compound	space group	system	theory	remark	result
Ga<sub>4</sub>YLaCa<sub>2</sub>Si<sub>2</sub>Ge<sub>2</sub>	C2/m	-	MACE-MPA-0 (machine-learned potential)	-	incompressibility 59 GPa
Ta<sub>2</sub>Cr<sub>2</sub>C<sub>3</sub>(110) surface	C2/m	8.6 Å thick film	DFT (LDA)	doubtful: it includes the strain energy of another functional's geometry	surface energy 3.7 J/m²
Bi<sub>2</sub>O<sub>2</sub>Te	I4/mmm	Cl replacing Te, 1-in-5 replacement	DFT-PBEsol	-	length of lattice vector a 3.974 Å; cell parameter along the c axis 12.48 Å; ⟨d<sub>NN</sub>⟩ (dopant site, 22-fold coordination) 3.701 Å; relative change in volume per atom -0.820 %
CuAg<sub>4</sub>(001) surface	C2/c	9.2 Å thick film	r2SCAN+rVV10	-	density of electronic states g(E) within roughly 0.2 eV on either side of the Fermi level 0.303 states/eV per atom
Zn<sub>2</sub>MgP<sub>2</sub>	-	thin (11-20)-oriented layer, about 8 Å thick, orientation given in the ordered crystal's axes, with cadmium in place of the outermost zinc	DFT-PBEsol	-	ionisation energy 4.4 eV
AlBa<sub>2</sub>SiP(010) surface	P2<sub>1</sub>/m	17.3 Å thick film	MACE-MPA-0 (machine-learned potential)	-	surface energy 0.6 J/m²
Cs2GeI4	I4/mmm	(100) surface, 5.8 Å film	hybrid DFT (HSE06)	-	E<sub>vac</sub> − E<sub>CBM</sub> 3.0 eV
Ga<sub>2</sub>Mg<sub>2</sub>S<sub>5</sub>	P-3m1	2D sheet, 1-layer-thick film	HISS	-	ionisation energy 6.5 eV
ordered HfAs<sub>0.5</sub>P<sub>0.5</sub>	R-3m	-	DFT-PBEsol	-	V/N 18 Å³ per atom
V<sub>2</sub>Ti<sub>2</sub>GeSi	P4mm	neutral Ge-site vacancy, supercell of 24 atoms	DFT-PBEsol	-	density of electronic states g(E) within roughly 0.4 eV on either side of the Fermi level 0.778 states/eV per atom
SnPbSi4CGe5	R3	-	SG4	doubtful: it includes the strain energy of another functional's geometry	energy of mixing ΔE<sub>mix</sub> (reference states: Sn<sub>2</sub>Si<sub>4</sub>CGe<sub>5</sub> and Pb<sub>2</sub>Si<sub>4</sub>CGe<sub>5</sub>, both in space group R3) 43.49 meV per atom
VTiO<sub>4</sub>(010) surface	P2<sub>1</sub>/m	9.2 Å thick film	hybrid DFT (HSE06)	-	maximum site-projected spin moment 0.796 Bohr magnetons
In<sub>8</sub>P<sub>3</sub>As<sub>4</sub>Sb	R3m	neutral P-site vacancy (site 1 of 3), supercell of 48 atoms	hybrid DFT (HSE06)	doubtful	M<sub>tot</sub> per cell 0.069 Bohr magnetons; maximum site-projected spin moment 0.043 Bohr magnetons
SnNiCuAg	Ama2	Pd replacing Cu, 1-in-8 replacement	DFT (r2SCAN)	-	ΔE<sub>sub</sub> -0.8 eV
PdNiCo<sub>2</sub>Rh<sub>4</sub>Sc<sub>8</sub>	P2/m	-	DFT (r2SCAN)	-	Pd–neighbour distance averaged over the 14 closest atoms 2.975 Å; Ni–neighbour distance averaged over the 14 closest atoms 2.949 Å
CdBaOPo	P6<sub>3</sub>mc	neutral Po-site vacancy, 32-atom supercell, referenced to the pure elements	DFT (r2SCAN)	-	E<sub>f</sub> 2.1 eV